First-principles data

When a neutral Si-on-Ge antisite in Ge2SiN4 (space group Fd-3m) (28-atom cell, from the pure elements) is calculated with DFT-r2SCAN (remark: doubtful), the defect formation energy is -2.5 eV.
When a neutral La-on-Sc antisite in orthorhombic perovskite LaScO₃ (40 atoms per supercell, pure elements as reference) is calculated with PET-OMat-S (machine-learned potential), the defect formation energy is 2.2 eV.